Calculated properties

Mo2Ge3 (P-4c2) was studied in r²SCAN (remark: the magnetic order is undecided), where its net magnetization equals 0.00 μB per atom.
Within r²SCAN, AgSbO₃ (No. 201) is found to have a net magnetization of 0.00 μB per atom.
Within GGA-PBEsol, Be6Si5O12 (I-43m) is found to have a net magnetization of 0.00 μB per atom.
CuGaGeSiAs2P2 (P1) was studied in HSE, where its net magnetization equals 0.00 μB per atom.
MgSi₂B₂ (No. 164) was studied in r2SCAN+rVV10, where its net magnetization equals 0.00 μB per atom.
the Mg-Pb-Bi compound MgPb₂Bi₂ (No. 164) was studied in r²SCAN, where its net magnetization equals 0.00 μB per atom.
the copper titanium oxide Cu₂TiO₄ (No. 12) was studied in r²SCAN, where its net magnetization equals 0.00 μB per atom.
Within r2SCAN+rVV10, the manganese aluminum silicide Mn₆Al₆Si₅ (No. 139) is found to have a net magnetization of 0.00 μB per atom.
Within r2SCAN+rVV10, the calcium neodymium telluride CaNd₂Te₄ (No. 122) (remark: 4f moments left out) is found to have a net magnetization of 0.00 μB per atom.
TiNbC2 (P4/mmm) was studied in GGA-PBEsol, where its net magnetization equals 0.00 μB per atom.
Within r²SCAN, the platinum aluminum oxide PtAlO₄ (No. 109) is found to have a net magnetization of 0.17 μB per atom.
the magnesium hafnium nitride MgHf₂N₃ (No. 62) was studied in r²SCAN, where its net magnetization equals 0.00 μB per atom.
the barium nickel phosphide BaNi₃P₇ (No. 44) was studied in r²SCAN, where its net magnetization equals 0.00 μB per atom.
Within r²SCAN, the zinc gallium nitride Zn₂Ga₃N₄ (No. 55) is found to have a net magnetization of 0.00 μB per atom.
LaIr2 (Fd-3m) was studied in r²SCAN, where its net magnetization equals 0.00 μB per atom.
WZ GaAs was studied in r2SCANh, where its net magnetization equals 0.00 μB per atom.